monoclinic CuNi<sub>3</sub>O<sub>4</sub> (C2/m)
functional: DFT-r2SCAN
mean atomic volume: 9.2 Å^3/atom

hexagonal BaAgP (P-6m2)
functional: DFT-PBEsol
net magnetization: 0.00 Bohr magnetons per atom

monoclinic KAuTe<sub>2</sub> (C2/m)
functional: rev-vdW-DF2
formation energy: -0.40 eV atom⁻¹

orthorhombic PaOF<sub>3</sub> (Immm)
functional: r2SCAN+rVV10
net magnetization: 0.00 Bohr magnetons per atom